Calculated properties

According to PBEsol, diffusion of the pair of substitutional S and a vacancy on Cu sites along the coincidence interface of Al-terminated θ-CuAl2(001) with TiN(001) (1:4 surface unit cells, twist angle 0°, in-plane strain in TiN of 0.3% and 0.3%) (remark: the same calculation in r2SCAN missed its lab check; an idealized interface; the defect's lowest form includes an antisite, and might come apart) has an E_seg relative to the same defect in bulk CuAl2 (negative = bound) of -0.11 eV. At the PBEsol level, diffusion of the interstitial H along the coincidence interface of Al-terminated θ-CuAl2(001) with Ta-terminated WC-type TaN(0001) (matched at 3:15 surface cells, rotated by 15°, TaN strained by 0.1% and -3.7%) (remark: the same calculation in r2SCAN missed its lab check; an idealized interface) shows an E_seg relative to the same defect in bulk CuAl2 (negative = bound) of -0.48 eV.